First-principles data

amorphous oxide with a metal composition of In:Ga:Zn = 1:3:2, Zn atom (bonded to 4 O at 1.87 to 2.01 Å), defect-free, quenched sample 8 by HSE06 on r²SCAN geometries (remark: such values missed their lab check; a learned potential made the glass) → QCC C_Q for Zn-67 -26.3 MHz
reaction H2* → 2 H* on Al-terminated γ-TiAl(110) precovered with 11.0 Cl per nm², 1.37 nm² cell by harmonic transition-state theory on r²SCAN+rVV10//rev-vdW-DF2 (remark: the same calculation in rev-vdW-DF2 missed its lab check on clean surfaces' barriers; the surface itself rearranges; the layer rearranges into a lower form than its reference; the layer has a lower arrangement that the search missed; the barrier may be too high, as the path starts above the reactants' lowest state; counts from the reactant's rearranged layer; the top may be too high, as its layer is in a higher form than the reactant's; may include a further rebuilding of the surface; the layer is metastable; the saddle is mainly another motion than the bond's breaking; the slab's lower magnetic state isn't used) → log10(kf/s⁻¹) at 200 °C -6.5, log10(kf/s⁻¹) at 300 °C -3.6, log10(kf/s⁻¹) at 400 °C -1.5